compound; case; method; remark; result
interstitial Ga near the a-Al₂O₃/a-InGa₃Zn₂O₈ interface; 6.8 Å into the amorphous InGa3Zn2O8 from interface 1, bonded to 4 O at charge +3, bonded to 1 In + 3 O at charge +1; TASK; "one site in one model; includes a wider rearrangement of the stack; not converged with the cell's size; the same calculation in HSE06 missed its lab check"; effective correlation energy U for defect charge q = +2 -2.30 eV
initially bare TiN(100), after 5.6 exchanges per nm² of N for O; one impact of a neutral 25 eV Ar atom, incident along the normal, on a line that passes 1.02 Å from O at the top and 1.35 Å from Ti 0.2 Å below the top, slab at 0 K, depths below the host's highest atom, negative above it; r²SCAN molecular dynamics; one trajectory, not a mean; "potential energy change at 1.2 fs -0.03 eV; potential energy change at 7.1 fs -0.05 eV; potential energy change at 13 fs 0.12 eV; potential energy change at 18.9 fs 1.53 eV; potential energy change at 26.3 fs 8.10 eV; potential energy change at 31.9 fs 12.15 eV"
amorphous ZnSnO₃ network; reaction Sn-O + H2 → Sn-H + H-O of one molecule with one Sn-O bond, local geometry of one site picked for a low-energy final state: 1.96 Å bond from the attacked Sn (5 O ligands) to the leaving O (bound to 1 Sn and 2 Zn, angles to the bond 110° and 112°); PBE0-D3(BJ) on r²SCAN+rVV10 geometries; "a learned potential made the glass; reducing the cations instead may be far more favourable; the attacked bond doesn't fully break"; "theoretical Γ-point band gap of the cell at the transition state 3.20 eV; theoretical Eg (supercell, Γ, product state) 3.31 eV"
bare Rh(111); ordered monolayer of the carboxylic acid C3H6O2 (R-COOH → RCOO* + ½ H2, R = ethyl), 4.02 molecules per nm², 1 per cell; rev-vdW-DF2; -; "average number of molecule–surface bonds 2 per molecule; average length of the bonds between the molecule's oxygen and surface rhodium 2.08 angstrom"